Calculated properties

[HISS] triclinic Co6Fe4Ni5Pd in P1: density of states within about 0.4 eV of the Fermi level = 0.211 states/eV per atom, spin polarisation near the Fermi level = -5.22 %, largest spin moment on one atom = 3.195 μB
[HSE06] trigonal CaCu2S2(11-20) in P-3m1, thickness t = 3.8 Å: mean distance to the nearest neighbour = 2.345 Å, distance between the film's outermost nuclei = 2.107 Å, shortest distance between two atoms = 2.250 Å
[r2SCAN] cubic CrFeTa2 in Pm-3m (remark: doubtful: the run may have ended in a false, metastable or unconverged electronic or spin state): net magnetic moment = 0.21 μB/atom
[PBEsol] tetragonal Cu3FeZr4(110) in P4/mmm, thickness t = 6.8 Å: mean distance to the nearest neighbour = 2.662 Å, distance between the film's outermost nuclei = 4.593 Å, shortest distance between two atoms = 2.515 Å
[PET-OMAD-S (machine-learned potential)] triclinic Ag7In3 in P-1, V_Ag[0] defect (site 4 of 4), 30-site supercell, μ_In at the In-rich limit: formation energy = 0.53 eV
[PBEsol+D3(BJ)] monoclinic AlGa7P8 in Pm, V_Ga[0] defect (site 1 of 5), supercell size: 32 atoms, reference: pure elements (remark: doubtful: it includes the strain energy of another functional's geometry): formation energy = 4.78 eV
[r2SCAN] hexagonal AlNi5(10-10) in P-62m, thickness t = 3.7 Å: mean distance to the nearest neighbour = 2.356 Å, distance between the film's outermost nuclei = 2.325 Å, shortest distance between two atoms = 2.314 Å
[r2SCAN] tetragonal B2NiTi2 in P4/mbm, Pd_Ni defect, substitution level 1/8: density of states within about 0.4 eV of the Fermi level = 0.566 states/eV per atom